Computed values

a mean-field microkinetic model on rev-vdW-DF2 (worse than guessing on published processes) predicts that thermal ALD of Cu on Cu(111) using Cu(hfac)(cod) followed by CH3CH2OH (doses: 10 Pa for 2 s then 100 Pa for 10 s, with 5 s purges, cod: 1,5-cyclooctadiene, hfac: hexafluoroacetylacetonate) (remark: this model missed its lab check; the precursor already loosens a ligand as it lands; the model has no sink for the precursor's carbon, so any that stays limits growth; self-limited growth, with solid C favoured; not yet steady) has a net GPC (Cu, 200 °C) of 1.8 atoms/nm².
optB86b-vdW on r2SCAN geometries gives a substitutional molybdenum impurity at the tantalum site in hexagonal AlTa2C (P63/mmc) (remark: not checked against measurements) a heat of solution of molybdenum (references: bulk Mo and bulk Ta) of 0.77 eV.